Computed values

* Sc2CoAl4Ge2(100) surface [I4/mmm, #139], 4.0-Å-thick slab: r2SCAN mean nearest-neighbour (NN) spacing 2.545 angstrom, height difference between the highest and lowest nuclei in the film 2.365 angstrom, min. internuclear distance 2.413 angstrom
* Li2TeCl6 [P-31m, #162], 2D sheet, thickness of 2 layers: HSE06+D3 mean nearest-neighbour (NN) spacing 2.520 angstrom, thickness between the outermost atoms 8.849 angstrom, mean interlayer spacing ⟨d⟩ 5.998 angstrom
* Pd6AuZn2, (010) film, about 11 Å thick ({001} on the underlying tetragonal axes), with Cu for the outermost Pd: PBEsol mean nearest-neighbour (NN) spacing 2.524 angstrom, thickness between the outermost atoms 8.807 angstrom, nearest-neighbour separation between a substitutional atom and the host film 2.478 angstrom
* CsThS2F [P21/m], (100) surface, 7.9 Å film: r2SCAN mean nearest-neighbour (NN) spacing 2.566 angstrom, height difference between the highest and lowest nuclei in the film 5.207 angstrom, min. internuclear distance 2.158 angstrom
* Ba2SrAg(11-20) surface [R3m, #160], 6.8-Å-thick slab: r2SCAN mean nearest-neighbour (NN) spacing 3.495 angstrom, height difference between the highest and lowest nuclei in the film 4.941 angstrom, min. internuclear distance 3.146 angstrom
* Ta2Nb5(110) surface [I4/mmm, #139], 6.9-Å-thick slab: r2SCAN mean nearest-neighbour (NN) spacing 2.793 angstrom, height difference between the highest and lowest nuclei in the film 4.618 angstrom, min. internuclear distance 2.769 angstrom
* ScNb2B4(100) surface [Immm, #71], 7.8-Å-thick slab: r2SCAN mean nearest-neighbour (NN) spacing 2.043 angstrom, height difference between the highest and lowest nuclei in the film 6.533 angstrom, min. internuclear distance 1.743 angstrom
* Fe8Al3 [R-3m], (10-11) surface, 6.9 Å film: PBEsol mean nearest-neighbour (NN) spacing 2.365 angstrom, height difference between the highest and lowest nuclei in the film 6.464 angstrom, min. internuclear distance 2.304 angstrom
* Ru4Ir4Ni(001) surface [I4/mmm, #139], 5.6-Å-thick slab: r2SCAN mean nearest-neighbour (NN) spacing 2.569 angstrom, height difference between the highest and lowest nuclei in the film 3.624 angstrom, min. internuclear distance 2.544 angstrom
* Sc3ZnN(10-10) surface [R-3c, #167], 7.1-Å-thick slab: r2SCAN mean nearest-neighbour (NN) spacing 2.215 angstrom, height difference between the highest and lowest nuclei in the film 6.552 angstrom, min. internuclear distance 1.949 angstrom
* HfAuIn(110) surface [I4/mmm, #139], 9.5-Å-thick slab: r2SCAN mean nearest-neighbour (NN) spacing 2.797 angstrom, height difference between the highest and lowest nuclei in the film 7.710 angstrom, min. internuclear distance 2.727 angstrom
* YScN2 [I41/amd], (001) surface, 9.3 Å film: HSE06 mean nearest-neighbour (NN) spacing 2.227 angstrom, height difference between the highest and lowest nuclei in the film 7.102 angstrom, min. internuclear distance 2.088 angstrom